DFT results

TcNiO2 (space group #12); r2SCAN+U; ωp: 2.75 eV; rms Fermi velocity ⟨v_F²⟩^(1/2): 3.97 ×10⁵ m/s; ρλ: 27.9 ×10⁻¹⁶ Ω m²; ħω_p,min: 0.70 eV; highest plasma frequency ωp in any direction: 3.58 eV; resistivity–mean free path product along the best axis: 18.0 ×10⁻¹⁶ Ω m²
Pt8Cr2Nb (space group #71); r²SCAN; ωp: 2.88 eV; rms Fermi velocity ⟨v_F²⟩^(1/2): 3.58 ×10⁵ m/s; ρλ: 23.7 ×10⁻¹⁶ Ω m²; ħω_p,min: 2.42 eV; highest plasma frequency ωp in any direction: 3.29 eV; resistivity–mean free path product along the best axis: 18.0 ×10⁻¹⁶ Ω m²
ZnPt6Pd2 (space group #136); r²SCAN; ωp: 4.80 eV; rms Fermi velocity ⟨v_F²⟩^(1/2): 3.79 ×10⁵ m/s; ρλ: 9.42 ×10⁻¹⁶ Ω m²; ħω_p,min: 4.47 eV; highest plasma frequency ωp in any direction: 4.95 eV; resistivity–mean free path product along the best axis: 8.65 ×10⁻¹⁶ Ω m²
RuNi2La4 (space group #122); r²SCAN; ωp: 1.43 eV; rms Fermi velocity ⟨v_F²⟩^(1/2): 2.92 ×10⁵ m/s; ρλ: 82.4 ×10⁻¹⁶ Ω m²; ħω_p,min: 1.36 eV; highest plasma frequency ωp in any direction: 1.56 eV; resistivity–mean free path product along the best axis: 69.8 ×10⁻¹⁶ Ω m²
Ba7GaB6O18 (space group #148); r²SCAN; ωp: 0.38 eV; rms Fermi velocity ⟨v_F²⟩^(1/2): 0.45 ×10⁵ m/s; ρλ: 169 ×10⁻¹⁶ Ω m²; ħω_p,min: 0.30 eV; highest plasma frequency ωp in any direction: 0.41 eV; resistivity–mean free path product along the best axis: 147 ×10⁻¹⁶ Ω m²
La2PdGe (space group P21/m); r²SCAN; ωp: 1.74 eV; rms Fermi velocity ⟨v_F²⟩^(1/2): 3.01 ×10⁵ m/s; ρλ: 52.8 ×10⁻¹⁶ Ω m²; ħω_p,min: 1.26 eV; highest plasma frequency ωp in any direction: 2.00 eV; resistivity–mean free path product along the best axis: 40.0 ×10⁻¹⁶ Ω m²
Zn4Sr3Ge4 (space group #71); r²SCAN; ωp: 3.00 eV; rms Fermi velocity ⟨v_F²⟩^(1/2): 5.58 ×10⁵ m/s; ρλ: 32.9 ×10⁻¹⁶ Ω m²; ħω_p,min: 1.21 eV; highest plasma frequency ωp in any direction: 3.66 eV; resistivity–mean free path product along the best axis: 22.3 ×10⁻¹⁶ Ω m²
Al5Ag3Y2 (space group #72); r²SCAN; ωp: 4.01 eV; rms Fermi velocity ⟨v_F²⟩^(1/2): 5.94 ×10⁵ m/s; ρλ: 19.5 ×10⁻¹⁶ Ω m²; ħω_p,min: 3.79 eV; highest plasma frequency ωp in any direction: 4.34 eV; resistivity–mean free path product along the best axis: 17.6 ×10⁻¹⁶ Ω m²